formula  space group  case  method  remark  result
Sc2In3N5  R3m, No. 160  -  DFT-PBEsol  -  ΔHf -0.67 eV/atom
SrOs2O6 (10-11)  P-31m, No. 162  10.2-Å-thick slab  DFT-r2SCAN  -  ⟨dNN⟩ 1.935 angstrom; film thickness measured between the outermost atomic centers 9.274 angstrom; minimum interatomic distance 1.748 angstrom
Cu2MnGeS4  Pmn21  neutral Cu-on-Ge antisite, 32-atom cell  DFT (LDA)  -  net spin magnetisation per cell 17 μB; largest atomic spin magnetic moment 3.859 μB
K4NiO4  C2/m  -  PET-OMat-S (machine-learned potential)  -  volume 18.9 Å³/atom
CeCoGe3  I4mm  Zr substituting for Ce, 1 in 5  DFT-r2SCAN  -  D(E) averaged from about 0.4 eV below to about 0.4 eV above EF 1.577 states/eV per atom
wurtz-stannite Cu2HgSiSe4  -  substitutional iron on the silicon site (FeSi), 1 out of 4  DFT-r2SCAN  -  net spin magnetisation per cell 4.001 μB; largest atomic spin magnetic moment 3.497 μB
LaInPo2 (110)  Amm2, No. 38  9.7-Å-thick slab  vdW-DF  -  calculated Eg 0.39 eV
Ag6ZrSnSe8  Amm2, No. 38  -  DFT (LDA)  -  D(E) averaged from about 0.4 eV below to about 0.4 eV above EF 0.593 states/eV per atom
NiSe2  P-3m1  -  DFT-r2SCAN  -  D(E) averaged from about 0.2 eV below to about 0.2 eV above EF 0.436 states/eV per atom; mean Fermi speed 4.963 10⁵ m/s
Mo6Cr7  R-3m, No. 166  -  HISS  -  calculated Eg 0.00 eV
In4AlP4As (100)  I-4m2, No. 119  8.3-Å-thick slab  DFT-HSE06  doubtful: it includes the strain energy of another functional's geometry  specific surface energy 0.68 J m⁻²
Cr3N2  -  (0001)-cut slab, roughly 7 Å in thickness, outermost N sites occupied by C  TM  -  electron work function 5.95 eV
Sr3MgIn  C2/c, No. 15  substitutional tin on the indium site (SnIn), 1 out of 6  DFT-r2SCAN  -  ΔE_sub -0.57 eV
Zn2ZrTiSn2O10  Cm  -  DFT-HSE06  doubtful  me* 0.66 m0
Ta4MoS3Se7  Cm, No. 8  -  vdW-DF-cx  -  D(E) averaged from about 0.4 eV below to about 0.4 eV above EF 0.553 states/eV per atom
zinc telluride (100)  P42/mnm, No. 136  7.4-Å-thick slab  DFT-HSE06  -  ⟨dNN⟩ 2.660 angstrom; film thickness measured between the outermost atomic centers 3.709 angstrom; minimum interatomic distance 2.660 angstrom
americium(III) chloride  P63/m, No. 176  -  PBEsol+SOC  doubtful  D(E) averaged from about 0.4 eV below to about 0.4 eV above EF 1.229 states/eV per atom
RuNi4  Immm  -  DFT-PBEsol  -  D(E) averaged from about 0.2 eV below to about 0.2 eV above EF 1.563 states/eV per atom
Fe2Pd3Ni (100)  C2/m, No. 12  11.8-Å-thick slab  DFT-HSE06  -  D(E) averaged from about 0.2 eV below to about 0.2 eV above EF 0.311 states/eV per atom; spin polarization near the Fermi level -44.37 %; largest atomic spin magnetic moment 3.614 μB
Zr3SSe5  Cm, No. 8  -  r²SCAN+rVV10  -  lattice parameter along the a axis 13.93 angstrom; b lattice parameter 3.771 angstrom; unit-cell parameter c 8.979 angstrom; density 5.116 g cm⁻³; ⟨dNN⟩ 2.645 angstrom; avg. distance from S to its 3 NNs 2.566 angstrom
Pb5STe4  C2/m, No. 12  -  PET-MAD-S 1.6 (machine-learned potential)  -  isotropic shear modulus μ (Hill approximation) 20.86 GPa; E_VRH 53.54 GPa; isotropic Poisson ratio (VRH) 0.283; polycrystalline longitudinal elastic wave velocity vl 2.960 km s⁻¹; S-wave velocity of the polycrystalline material 1.628 km s⁻¹; elastic-constant Debye temperature TD 167.9 K
Zr3MoRh2  P4/mmm, No. 123  -  DFT-r2SCAN  -  D(E) averaged from about 0.4 eV below to about 0.4 eV above EF 0.642 states/eV per atom
Sn2Si4C5Ge  P2  neutral Ge-on-Sn antisite, 24-atom cell  DFT-HSE06  -  calculated maximum bandgap in the neighbourhood of the Fermi energy 0.919 eV; calculated occupied-unoccupied gap 0.919 eV
bismuth niobate (010)  C2/c, No. 15  5.6-Å-thick slab  DFT-HSE06  -  electron affinity 4.40 eV
BaMgPtGe2  I-4m2, No. 119  -  DFT-PBEsol  -  D(E) averaged from about 0.2 eV below to about 0.2 eV above EF 0.406 states/eV per atom; isotropic shear modulus μ (Hill approximation) 40.44 GPa; E_VRH 102.0 GPa; C11 123.3 GPa; C12 38.54 GPa; C13 51.90 GPa
Hf2Ru  P4/mmm  -  r²SCAN+SOC  -  D(E) averaged from about 0.2 eV below to about 0.2 eV above EF 0.668 states/eV per atom
Li-aegirine (LiFeSi2O6)  C2/c, No. 15  (110) facet, 12.6-Å-thick slab  DFT-PBEsol  not the ground state  specific surface energy 0.58 J m⁻²
TiMoAlC (11-20)  P63mc, No. 186  6.0-Å-thick slab  DFT-r2SCAN  -  ⟨dNN⟩ 2.196 angstrom; film thickness measured between the outermost atomic centers 4.550 angstrom; minimum interatomic distance 2.002 angstrom
TaW3S3Se5  Pm, No. 6  neutral antisite selenium on the sulfur sublattice (SeS) (site 1 of 3), supercell size: 24 atoms  r²SCAN+D3(BJ)  -  D(E) averaged from about 0.4 eV below to about 0.4 eV above EF 0.270 states/eV per atom
UFe4Al8  C2/m, No. 12  substitutional cadmium on the aluminum site (CdAl) (12-fold site), 1 out of 16  DFT (LDA)  -  D(E) averaged from about 0.4 eV below to about 0.4 eV above EF 1.091 states/eV per atom; spin polarization near the Fermi level 21.39 %; net spin magnetisation per cell 12.27 μB; largest atomic spin magnetic moment 1.306 μB
ThPtAl  P31m, No. 157  neutral missing platinum atom (VPt) (6-fold site), 54-atom supercell, referenced to the pure elements  DFT-PBEsol  -  energy of formation 4.26 eV
Ru4IrPtNi2Al8  Fmm2, No. 42  -  DFT-HSE06  -  calculated Eg 0.00 eV